DFT results

compound, symmetry, system, theory, result
Zr-Cr-Zn compound Zr4CrZn3, P4/mmm, "(110) slab, film 11.6 angstroms in thickness", HISS, calculated band gap 0.0 eV
strontium zinc oxide Sr2ZnO3, C2/c, -, TASK, calculated smallest direct gap 4.384 eV